hexagonal La2O3 [P-3m1], Y on La's site next to Y on La's site, charge +1, spin 1/2, about Cs symmetry, nucleus: La with 7 O at 2.35 to 2.74 Å, 4.76 Å from the atom with the most spin by PBEsol on HSE06 geometries (remark: the isotropic part lacks core polarization) → isotropic HFCC for lanthanum-139 -0.85 MHz, anisotropic ¹³⁹La hyperfine coupling constant b (A∥ = a + 2b) 6.45 MHz